Ge dangling bond back-bonded to two Ge and one O near the HfO2/Ge(001) interface, 0.4 Å into the Ge from interface 2, the lower (001) face of Ge against HfO2, total charge 0, reaction: Ge-H + H2O → Ge-OH + H2 by r2SCAN+rVV10 (remark: one path at one site in one model; an end point may not be fully relaxed; may include a change elsewhere in the stack; not checked against measurements) => final-state energy minus the summed energies of the separate neutral passivated site and gas-phase H2O molecule -0.49 eV
Si dangling-bond defect backed by Ge, O and Si, one each, near the interface of HfO2/SiO2 on Si0.5Ge0.5(001) strained to Si, 0.4 Å into the Si0.5Ge0.5 from interface 4, the lower (001) face of Si0.5Ge0.5 against SiO2, total charge 0, reaction: Si-H + H2O → Si-OH + H2 by r2SCAN (remark: one path at one site in one model; the products have a lower arrangement; not checked against measurements) => final-state energy minus the summed energies of the separate neutral passivated site and gas-phase H2O molecule -0.41 eV